DFT (r2SCAN) run on CsYSc3Ru3Sn [I-4m2], (001) surface finished: work function = 1.04 eV